Calculated properties

compound, space group, system, functional, remark, result, lab value
Rh2PtCuAl4, R-3m, -, GGA-PBEsol, -, electronic density of states near the Fermi level (within about 0.2 eV) 0.272 states/eV per atom; G_VRH 68.59 GPa; polycrystalline Young's modulus (Hill) 183.6 GPa; stiffness matrix element C11 311.6 GPa; stiffness matrix element C12 138.0 GPa; stiffness matrix element C13 118.2 GPa, -
NbCdI4, C2/m, -, r2SCAN+D3(BJ), -, electronic density of states near the Fermi level (within about 0.2 eV) 0.758 states/eV per atom, -
Cu2CdPbS2Te2, Fmm2, at 2 GPa, GGA-PBEsol, -, lowest optical-branch frequency at the BZ center (negative for an imaginary mode) 42.09 cm-1, -
SrMgIn4Pd2, Immm, -, HISS, -, volume 23 Å3/atom, -
ordered Ca0.25Sr0.75S, P4/mmm, under biaxial strain of -1.5% in the (100) plane, DD-RSH-CAM, -, calculated smallest valence-to-conduction band gap at the same k-point 4.113 eV, -
ScNbO4, C2/m, -, GGA-PBEsol, without LO-TO splitting, ω_max(Γ) 854 cm-1, -
VPd, Pmma, uniaxially strained by +0.75% along [100], MACE-MPA-0 (machine-learned potential), -, volume 14 Å3/atom, -
ScCdAg2, P4mm, -, SevenNet-0 (machine-learned potential), doubtful: it relaxed to a cell whose proportions differ from the given one's by over 8%, ΔHf -0.2 eV/atom, -
Mg2Pb3S3Se2, R-3m, under biaxial strain of -1% in the (10-10) plane, HSE, -, lowest optical-branch frequency at the BZ center (negative for an imaginary mode) 34.55 cm-1, -
MoNi5, P-62m, -, BEEF-vdW, -, lowest optical-branch frequency at the BZ center (negative for an imaginary mode) 139.1 cm-1, -
CuNO3, R-3c, -, GGA-PBEsol, -, stiffness matrix element C13 54.11 GPa; stiffness matrix element C33 94.14 GPa; stiffness matrix element C44 14.12 GPa; Poisson's ratio (Hill) 0.390; aggregate compressional wave velocity VP 4.983 km s⁻¹; transverse wave speed cT in a polycrystalline solid 2.120 km s⁻¹, -
MgMnAu3Sn, R3m, -, PBEsol+DMFT, not the ground state, maximum PM-phase persistent d-shell moment 3.783 μ_B; largest instantaneous d-electron local moment 3.864 μ_B, -
AgGaGeS4, I-4, -, GGA-PBEsol, without LO-TO splitting, ω_max(Γ) 381 cm-1, -
wurtz-stannite Ag2CdSiS4, -, -, r2SCAN+D3(BJ)+SOC, -, volume 22 Å3/atom, -
SiTe2, I-42d, +0.8% uniaxial strain along [001], r²SCAN, -, a 6.449 angstrom; cell length c 9.981 angstrom; mass density 4.533 g cm⁻³; average nearest-neighbor distance 2.529 angstrom; minimum distance from Si to its nearest neighbors 2.529 angstrom; first-shell Si bond distance (max.) 2.529 angstrom, unstrained SiTe2 (phase not stated): density 4.39 g/cm³
NbAu4, I4/m, uniaxially strained by -2.4% along [001], HSEsol, -, calculated energy gap 0.0 eV, -
La2Ru2GeSi, P4mm, at 2 GPa, r²SCAN, -, lowest optical-branch frequency at the BZ center (negative for an imaginary mode) 97.24 cm-1, -
Cu2AlBS4, I-4, -, GGA-PBEsol, without LO-TO splitting, ω_max(Γ) 619 cm-1, -
ordered Mg0.5Zn0.5Ti, P4mm, cell parameters taken from MgSc2Zn, r2SCAN+SOC, -, electronic density of states near the Fermi level (within about 0.2 eV) 0.785 states/eV per atom; mean Fermi speed 2.892 10⁵ m/s, -
InGa6P5As2, R3m, uniaxially strained by -1.5% along [11-20], GGA-PBEsol, without LO-TO splitting, ω_max(Γ) 376 cm-1, -
Cs2MgZnSTe2, Cm, -, GGA-PBEsol, -, hole effective mass mh* harmonically averaged over directions 0.576 m_e; G_VRH 11.46 GPa; polycrystalline Young's modulus (Hill) 28.89 GPa; Poisson's ratio (Hill) 0.260; aggregate compressional wave velocity VP 2.810 km s⁻¹, -
BaPdZn2, R-3m, -, PET-OMAD-S (machine-learned potential), -, G_VRH 17.48 GPa; polycrystalline Young's modulus (Hill) 46.98 GPa; stiffness matrix element C11 108.5 GPa; stiffness matrix element C12 58.18 GPa; stiffness matrix element C13 21.59 GPa; stiffness matrix element C33 63.18 GPa, -
Rb3ScCl6, R-3, -, HSE, -, highest Γ-point phonon frequency of the simulation cell 281.1 cm-1, -
ordered Sn0.5Ge1.5C, Cm, at 4 GPa, HSE, -, calculated energy gap 0.0 eV, -